According to hybrid DFT (HSE06), a 2D sheet of Mo1 S2 Ta1 Te2 (#6) (1 monolayer) has a theoretical band gap of 0.0 eV.

According to DFT (r2SCAN), Ni2MnGa (I4/mmm) has a theoretical band gap of 0.0 eV. In the lab, Ni2MnGa (phase not stated) shows a band gap of 0 eV (metallic, no gap).

According to vdW-DF2, Au2 In1 Ir1 Sc4 (#12) has a theoretical band gap of 0.0 eV.

According to HISS, the (100) surface of AgInSe2 (Pna21) (14.6 Å film) has a theoretical band gap of 1.8 eV. In experiments on bulk AgInSe2 (I-42d), the band gap is 1.2 eV.

At the HISS level, SnSiGe2 (Pmc21) shows a theoretical band gap of 0.7 eV.

At the hybrid DFT (HSE06) level, Pt1 S5 Se1 Sn1 Zr1 (#8) shows a theoretical band gap of 1.8 eV.

According to HISS+SOC, a sheet of HfP2O6F2 (P-3m1) (1 layer) has a theoretical band gap of 7.9 eV.

According to hybrid DFT (HSE06), the (110) surface of Y2RhPd (Fm-3m) (9.7 Å film) has a theoretical band gap of 0.0 eV.

According to DFT (PBEsol), the (11-20) surface of ZnInF6 (R-3) (10.5 Å film) has a theoretical band gap of 0.0 eV.

At the SCAN level, Al2 Ga1 In1 S6 (#146) shows a theoretical band gap of 2.1 eV.

According to hybrid DFT (HSE06), Au5 Cu1 Sn4(110) (#79) (5.9 Å thick) has a theoretical band gap of 0.0 eV.

At the PBEsol0 level, Ca1 Ge1 O4 Sr1 (#63) shows a theoretical band gap of 5.5 eV.